Computed values

HSE06 predicts that the (100) surface of GdNiO3 [Pnma] (8.2 Å film) (remark: doubtful: the result may owe much to the strain of another method's geometry) has an electron affinity of 5.76 eV. EV93 gives a sheet of AsSeCl [C2/m] (3 layers) an electron affinity of 4.26 eV. HSE06 predicts that the (11-20) surface plane of Sr2PtNiO6 [R-3] (d_slab = 11.1 Å) has an electron affinity of 5.57 eV. HSE06 predicts that the (001) surface plane of RuNbO4 [P-42_1m] (d_slab = 11.5 Å) (remark: doubtful) has an electron affinity of 4.69 eV.